We ran HSE06 on RbPO2NH (R-3) and found that its theoretical lowest direct bandgap is 6.96 eV.

We ran HSE06 on SrCaHf2O6 (Imm2, no. 44) and found that its theoretical lowest direct bandgap is 5.76 eV.

When Sn3SiO8 (P3221) is calculated with HSE06, the theoretical lowest direct bandgap is 3.90 eV.

We ran HSE06 on Na2ZrNbSi2O8(PO4) (Cc) and found that its theoretical lowest direct bandgap is 4.59 eV.